When the first transition state in the aqueous oxidation of the Si-Sb bond of Si(OH)3-SbH2 (a cluster model of antimony-doped silicon) by HO2⁻ (3 further explicit waters, etchant at 1 mol/L, multistep oxidation; at this point: Si-O forms) is calculated with ωB97M-V/SMD//B3LYP-D4, the WBI(Si–Sb_leaving) is 0.87, the central Si atomic charge (IAO) is 1.52 e, the IAO charge on the leaving Sb is 0.07 e and the Wiberg bond index of the forming Si–O bond is 0.22.